- Mg2TaN3 in C2/m: GLLB-SC theoretical excess of the least direct gap over the band gap in GLLB-SC 0.30 eV
- K12Cd6Te11 in Cm, #8: GLLB-SC theoretical excess of the least direct gap over the band gap in GLLB-SC 0.00 eV
- PbSn2O4 in P42/mbc: GLLB-SC theoretical excess of the least direct gap over the band gap in GLLB-SC 0.05 eV
- Rb2Cu2HfTe4 in P42/mcm, #132: GLLB-SC theoretical excess of the least direct gap over the band gap in GLLB-SC 0.23 eV
- NaSn2I3Br2 in Cmcm, #63: GLLB-SC theoretical excess of the least direct gap over the band gap in GLLB-SC 0.00 eV
- AlGeSbO6 in P42nm, #102: GLLB-SC theoretical excess of the least direct gap over the band gap in GLLB-SC 0.00 eV
- CaPbCdF6 in P-3m1, #164: GLLB-SC theoretical excess of the least direct gap over the band gap in GLLB-SC 1.00 eV